First-principles data

RuPt$_{3}$ (space group Pm-3m, #221) was studied in PBEsol (remark: doubtful), where its mixing energy relative to Pt and Ru in the Fm-3m structure equals 32.29 meV atom⁻¹.